First-principles data

Calculations on an H atom (of a hydroxyl; nearest O at 0.962 and 3.14 Å; its O has Ga at 1.98 Å (which has 4 O), In at 2.32 Å (5 O)) at interstitial H (charge -1; as a hydroxyl; nearest metals Ga at 2.6 Å, In at 2.9 Å, In at 3.0 Å, Ga at 3.8 Å and Zn at 3.8 Å) in amorphous InGaZnO4 of low density (4.75 g/cm³) with HSE06 on r2SCAN geometries (remark: such values missed their lab check, which had only other elements; a learned potential made the glass; metals trap two of the electrons, and in HSE06 such forms are almost never as stable as charge +1) yield a C_Q (e²qQ/h) of ²H of 0.321 MHz and a η (EFG) of 0.02.